Calculated properties

At the Stillinger-Weber (force field) level, S₂SeTeZn₄ (P3m1) (remark: without LO-TO splitting) shows a highest zone-center phonon of 446 cm⁻¹. At the vdW-DF level, ClI₂InMg (P4/mmm) shows a calculated band gap of 2.02 eV. At the GGA-PBEsol level, tantalum monoxide (TaO) (P4/nmm) (remark: doubtful: the cell is unstable against strain in DFT) shows an elastic constant C11 of 442.5 GPa, an elastic constant C12 of 324.7 GPa, an elastic constant C13 of 175.8 GPa, an elastic constant C33 of 343.9 GPa and an elastic constant C44 of -87.07 GPa. At the GGA-PBEsol level, beta-gallium oxide (C2/m) (under biaxial strain of +1.5% in the (010) plane) shows a lowest optical phonon at the zone centre (negative if imaginary) of 105.8 cm⁻¹, a mean lattice thermal conductivity at 300 K of 15.20 W/(m K) and a mean lattice thermal conductivity at 300 K with a single isotope of each element of 15.33 W/(m K). Measurements on unstrained Ga2O3 (β, C2/m) find a thermal conductivity of 0.2 W/(cm K). At the SOGGA level, NaLiCoSnO4 (P2/m) shows a magnetic moment of 0.38 μB per atom. According to MACE-MPA-0 (machine-learned potential), GaLaPdY (Amm2) (remark: doubtful: it relaxed to a cell whose proportions differ from the given one's by over 8%) has a volume of 25.1 Å³ per atom. According to HSE, Se₂SnSr (Cm) has a volume of 30.0 Å³ per atom. According to r2SCAN+rVV10, O₉Pb₃Ti₂Zr (P4mm) (remark: doubtful: it relaxed to a cell whose proportions differ from the given one's by over 8%) has a hole mass (harmonic mean over directions) of 0.525 m_e. At the HSEsol level, CoHf₂N (Cmcm) (under uniaxial strain of -2.4% in the [010] direction) shows a calculated band gap of 0.00 eV. According to vdW-DF3-opt1, AsAuLi₂ (P6₃/mmc) has a calculated band gap of 0.00 eV. At the GGA-PBEsol level, Ag₂PdSn (Amm2) shows a volume of 17.8 Å³ per atom. According to BLYP, Nb2Ta3 (C2/m) (on the lattice of Nb2Mo3) has a density of states within about 0.2 eV of the Fermi level of 1.394 states/eV per atom.